[PBEsol on r2SCAN geometries] AlIr (Pm-3m), vacancy-assisted Y migration, Al-site substitutional–vacancy pair, vacancy also on the Al site (remark: the same calculation in r2SCAN missed its lab check): diffusion activation energy at constant vacancy concentration = 2.20 eV
[HSE06 hybrid DFT] ZnO, Na at the Zn position adjacent to Ag at the Zn position, charge 0, spin 1, about Cs symmetry, nucleus: Zn with 4 O at 1.95 to 2.01 Å, 3.25 Å from the atom with the most spin, mean of 2 alike (remark: the isotropic part lacks core polarization): zinc-67 hyperfine interaction along the principal axis of weakest coupling = -4.92 MHz, zinc-67 hyperfine interaction along the principal axis of intermediate coupling strength = -5.43 MHz, ⁶⁷Zn A-tensor principal value (largest by magnitude) = -7.18 MHz
[rev-vdW-DF2] reaction CH3C(CH2)CH2* → tmm* + H* on Al/Ru-terminated RuAl(110), tmm: trimethylenemethane (remark: this method missed its lab check; a stray imaginary mode, so a lower structure may lie near): forward barrier Ea,fwd, referenced to the adsorbed reactant = 0.60 eV
[rev-vdW-DF2] hydroxylated (0001) surface of α-Al2O3 at a bridging OH coverage of 15.3 nm⁻², band of the Hf-O stretch of O bonded to C and Hf (mixed with the motion of the slab's own bonds; skeletal bend at Al bonded to six O; 2 modes per cell) at the reacting site after the step O-H* + Hf(OMe)4 → O-Hf(OMe)3* + MeOH, simulation cell of 1.4 nm² (remark: not checked against measurements; the product may have lower forms; less sure, as it couples to atoms that were held): infrared band strength per cell for out-of-plane polarisation = 21 km/mol
[RPBE] Mn replacing Ni at the coincidence interface joining the Si-terminated (111) face of NiSi2 to the Ti-terminated (111) face of TiN, solute coverage 1 atom per 0.88 nm², 7:12 coincidence cell, 10.9° rotation, TiN strained -2.8% and -2.8% (remark: the same calculation in r2SCAN missed its lab check; an idealized interface, with no sites tried inside the TiN; the conductor would break within itself first): effect of solute on work of separation, per solute atom, Rice-Wang (positive = cohesion-enhancing, negative = embrittling), TiN-side fracture surface carrying the solute = 2.64 eV
[HSE06 hybrid DFT] MgO, vanadium at the Mg position, overall spin moment 1 μB when the defect charge is +2, 2 μB when it is +1 (remark: from an extrapolated curve; such barriers missed their lab check, and real ones can be far lower): classical hole capture barrier at charge +1 from the configuration coordinate diagram = 0.07 eV
[r2SCAN on r2SCAN+rVV10 geometries] adsorbate-free Ir(111), surface Ir atom (bonded to 9 Ir, and to W of the adsorbate; 0.3 Å above the adsorbate-free surface's top heavy atom) beside the adsorbed product of the step WF6 → WF5* + F*, adsorbed at an areal density of 0.98/nm² (remark: the product may have lower forms): ground-state q_Bader(Ir) = -0.38 e, Bader charge of Ir with the core hole (hole charge included) = -0.51 e
[r2SCAN+rVV10] interstitial H near the interface of amorphous Al2O3 on monolayer WSe2, 0.4 Å into the monolayer WSe2 from interface 2, bonded to 1 O at charge +1, bonded to 2 Al at charge -1 (remark: one site in one model; its depth differs with its charge; the same calculation in HSE06 missed its lab check): spacing of the (q/q−1) and (q+1/q) charge transition levels, U_eff = ε(q/q−1) − ε(q+1/q), at q = 0 = -2.38 eV
[PBEsol on rescaled r2SCAN geometries] SrTiO3 (Pm-3m), cleavage on the (111) plane, cubic perovskite structure, a cut that shares one atomic plane's atoms between the two sides, with O outermost on one side and Sr and O on the other (remark: not checked against measurements; in r2SCAN the structure is unstable, or nearly so, even before it's strained; may depend on the slab's thickness; this cut was chosen for its relaxed work, and a flat one may break fewer bonds): unrelaxed cleavage energy (total for both faces) = 5.15 J/m^2
[r2SCAN meta-GGA] α-Ga2O3 (R-3c) with Sb on 1.56% of the Ga sites (6.5×10²⁰ cm⁻³), periodic array of neutral dopants, at the undoped r2SCAN lattice (remark: not checked against measurements): average linear lattice strain if the cell were allowed to relax = 0.250 %, lattice strain Δc/c₀ at zero stress = 0.073 %, relative linear expansion perpendicular to c expected on cell optimization = 0.338 %, Δa/a per unit doping concentration = 3.86 Å³, calculated Eg(strained) − Eg(unstrained) for the dopant-induced lattice strain alone = -0.087 eV
[optB88-vdW on rev-vdW-DF2 geometries] bare Ta(110) substrate, ordered monolayer of the phosphonic acid C6H2F5O3P (R-PO(OH)2 → RPO3H* + ½ H2, R = pentafluorophenyl), surface density 3.26 molecules per nm², 2 in each cell (remark: not checked against measurements; noisy by about 0.05 eV): work function of the bare surface = 4.97 eV
[r2SCAN+rVV10] SF6 adsorbed on hydroxylated monoclinic HfO2(001) with 7.6 × 10¹⁴ bridging OH per cm², molecular adsorbate, areal density 0.95 nm⁻²: shortest F_ads–Hf_surf bond distance = 2.93 angstrom, maximum change in S–F bond length upon adsorption = 0.027 angstrom
[r2SCAN+rVV10//rev-vdW-DF2] TiO(CH3CH(CH3)O)3 surface species on (100)-oriented, N/Ti-terminated TiN (remark: the same calculation in rev-vdW-DF2 missed its lab check): ΔE_form (ref. Ti(s), CH4(g), H2O(g), H2(g)) = -1.85 eV
[DD-r2SCAN] monoclinic Ga2O3, H interstitial defect adjacent to S at the O position, 3-fold Ga-coordinated O site, mean distance 1.91 Å, total magnetic moment 0 μB for q = +3 and 1 μB for q = +2 (remark: a lower electronic state was found; one charge is never the lowest (negative U); the pair isn't bound at some charges; one vibration describes it poorly; the host also self-traps holes; such barriers missed their lab check, and real ones can be far lower): classical hole capture barrier at charge +2 from the configuration coordinate diagram = 0.22 eV
[r2SCAN+rVV10 with HSE06 band edges] GaAlSb2 (P-4m2), Sc on Ga's site, an ordered alloy, with the pure elements as reservoirs (remark: not checked against measurements): midgap formation energy = -0.32 eV, q minimizing the formation energy E_f(q) at EF = Eg/2 above the VBM = 0.00 e
[HSE06 hybrid DFT] an O vacancy near the interface of amorphous La2O3 on amorphous HfO2, 2.2 Å into the amorphous HfO2 from interface 2, at a site bonded to 4 Hf (remark: one site in one model; a metastable level; the glass itself may hold the carrier; this method missed its lab check): 0/-1 CTL referenced to the VBM of amorphous La2O3 = 4.08 eV, (0/-1) charge transition level below the CBM of amorphous La2O3 = 0.64 eV, 0/-1 CTL referenced to the VBM of amorphous HfO2 = 4.83 eV, (0/-1) charge transition level below the CBM of amorphous HfO2 = 0.73 eV, -1/-2 CTL referenced to the VBM of amorphous La2O3 = 4.08 eV, (-1/-2) charge transition level below the CBM of amorphous La2O3 = 0.65 eV